Calculated properties

According to r²SCAN+rVV10, the band of the rock of CH3 bonded to C (mixed with the C-C stretch of CH3 bonded to C; the 2nd highest in wavenumber of 3 such; 5 modes per cell) at the reacting site after the step O-H* + Mo(NtBu)2(NMe2)2 → O-Mo(NtBu)2(NMe2)* + HNMe2 on (101) surface of α-cristobalite SiO2 with 4.9 Q³ silanols/nm² (1.6 nm² cell) (remark: such values missed their lab check in r2SCAN+rVV10; the product may have lower forms) has a harmonic wavenumber of the band's lowest mode of 920 cm-1 and a harmonic wavenumber of the band's highest mode of 959 cm-1.
According to r²SCAN+rVV10, the band of the antisymmetric C-H stretch of CH3 bonded to N (the lower in wavenumber of 2 such; 4 modes per cell) at the reacting site after the step Ti(NMe2)4 → Ti(NMe2)3* + NMe2* on Ru(0001) with 0.25 ML of O in hcp hollows, (2×2) (1.0 nm² cell) (remark: such values missed their lab check in r2SCAN+rVV10; the product may have lower forms) has a harmonic wavenumber of the band's lowest mode of 2955 cm-1 and a harmonic wavenumber of the band's highest mode of 2976 cm-1.
According to r²SCAN+rVV10, the band of the Si-N stretch of NH2 bonded to Si (mixed with the motion of the slab's own bonds; the higher in wavenumber of 2 such; 2 modes per cell) at the reacting site before the step N-H* + N-Hf(NH2)3* → (N)2Hf(NH2)2* + NH3 (earlier: HfCl4 binds at N-H and loses Cl as HCl, then NH3 replaces the grafted group's Cl with NH2, releasing HCl (three times)) on β-Si3N4(0001) surface terminated with 6.0 NH2 and 6.0 NH per nm² (1.5 nm² cell) (remark: such values missed their lab check in r2SCAN+rVV10; less sure, as it couples to atoms that were held) has a harmonic wavenumber of the band's lowest mode of 853 cm-1 and a harmonic wavenumber of the band's highest mode of 865 cm-1.
At the r²SCAN+rVV10 level, the band of the rock of CH3 bonded to Al (mixed with the bend of OH bonded to two Al; antisymmetric Al-C stretch of CH3 bonded to Al; the 3rd highest in wavenumber of 3 such; 7 modes per cell) at the reacting site after the step O-SiMe3* + Al2Me6 → O-Al2Me5* + SiMe4 (earlier: SiMe3(NMe2) binds at O-H and loses NMe2 as HNMe2) on hydroxylated α-Al2O3(0001), with 15.3 bridging OH per nm² (1.4 nm² cell) (remark: such values missed their lab check in r2SCAN+rVV10; the product may have lower forms; less sure, as it couples to atoms that were held) shows a harmonic wavenumber of the band's lowest mode of 559 cm-1 and a harmonic wavenumber of the band's highest mode of 657 cm-1.